Computed values

| crystal | symmetry | method | ΔHf [eV/atom] |
|---|---|---|---|
| FrCuS | #63 | rMS-RPBEl | -0.70 |
| CaMg2S3 | #71 | r²SCAN+D4 | -1.96 |